Simulation summary

| formula | space group | system | method | result |
|---|---|---|---|---|
| Sr₂CdSe₂F₂ | P4̄m2 | lattice fixed to that of Ba₂CdSe₂F₂ | DFT-r2SCAN | mean distance to the closest neighbouring atom 2.643 angstrom; mean distance between the strontium site and the 4 closest atoms 2.551 angstrom |
| W₄Nb₃Mo intermetallic | Cm | +1.5% biaxial strain in (001), no Poisson relaxation | DFT-r2SCAN | mean distance to the closest neighbouring atom 2.768 angstrom; shortest W–X distance (X in the first shell) 2.764 angstrom; maximum first-shell W–neighbour separation r_max 2.835 angstrom |
| V2Al3 | P4/m | on the lattice of Ti2Al3 | DFT-r2SCAN | mean distance to the closest neighbouring atom 2.699 angstrom; mean distance between the vanadium site and the 12 closest atoms 2.824 angstrom |
| CaZr₂Ir₂ intermetallic | I4/mmm | +3% biaxial strain in (001), no Poisson relaxation | DFT-r2SCAN | mean distance to the closest neighbouring atom 2.843 angstrom; shortest Ca–X distance (X in the first shell) 3.533 angstrom; maximum first-shell Ca–neighbour separation r_max 3.603 angstrom |